InN [F-43m], Cl substituting for N, 1 in 16 / optB88-vdW (remark: doubtful: it includes the strain energy of another functional's geometry) / energy of substitution 0.21 eV
Sc$_4$RhPt$_2$Zn [R-3m, No. 166] / PBEsol / compression modulus 133 GPa
InAl4P2As3 [Cm], (010) surface, 8.0 Å film / HISS / conduction band minimum below the vacuum level 3.99 eV
dinickel germanide (Ni$_2$Ge) [P6$_3$/mmc, No. 194] / PBEsol / DOS near E$_F$ (about ±0.4 eV) 0.565 states/eV per atom
Ba$_3$Y$_4$O$_9$ [R3, No. 146], gold-on-yttrium substitution ($\mathrm{Au_{Y}}$) (site 4 of 4), with 25% gold / PBEsol / total spin magnetic moment of the cell 2 μ_B / maximum local spin moment 0.833 μ_B
Ga$_5$N$_3$Se$_3$ [Pmm2, No. 25] / PET-OMAD-S (machine-learned potential) / formation enthalpy -0.43 eV atom⁻¹
Y$_5$Ge$_3$ [P6$_3$/mcm, No. 193], magnesium-on-germanium substitution ($\mathrm{Mg_{Ge}}$), 1 of 12 replaced / HSE06 / DOS near E$_F$ (about ±0.4 eV) 0.493 states/eV per atom
TiV$_2$Mn [Immm, No. 71] / WC / DOS near E$_F$ (about ±0.2 eV) 1.033 states/eV per atom / ⟨v$_F$⟩ 3.063 10⁵ m/s
Ti$_4$AuGaC$_2$ [P-6m2, No. 187], (11-20)-oriented surface, d$_{slab}$ = 4.6 Å / HSE06 / DOS near E$_F$ (about ±0.2 eV) 0.532 states/eV per atom
LuVO$_3$ perovskite, (001)-oriented surface, d$_{slab}$ = 10.3 Å / WC / DOS near E$_F$ (about ±0.2 eV) 0.446 states/eV per atom / spin polarization ratio near the Fermi energy 100 % / maximum local spin moment 1.813 μ_B
Sn$_2$Ge$_3$SeTe$_4$ [R3m, No. 160], (11-20)-oriented surface, d$_{slab}$ = 8.7 Å / HISS / computed direct band gap 1.352 eV
Ag$_2$Zn$_2$Sn [P4/mbm, No. 127], (100)-oriented surface, d$_{slab}$ = 3.9 Å / HSE06 (remark: doubtful) / DOS near E$_F$ (about ±0.2 eV) 0.278 states/eV per atom